formula	space group	functional	RMS displacement of Ag along one axis at 298 K (r2SCAN+rVV10) [Å]
HgAg$_{2}$GeTeS$_{3}$	No. 8	r²SCAN+rVV10, harmonic	0.2044